## monoclinic CdHfSi$_2$O$_7$ (C2)
PBE0 results
calculated E$_g$: 6.11 eV